First-principles data

* Mn₂Co₄GeSi (100) surface in P4/mmm: r²SCAN surface energy 2.2 J/m2